DFT-HSE06 predicts that the Nb_Zr defect in intermetallic Zr₂TiIr₂In₃ (Amm2, no. 38) (1 in 6) has a density of states within about 0.4 eV of the Fermi energy of 0.319 states/eV per atom.

DFT-r2SCAN predicts that lanthanum cobalt boride (LaCo₂B₂) (I4/mmm, no. 139) has a density of states within about 0.4 eV of the Fermi energy of 0.407 states/eV per atom.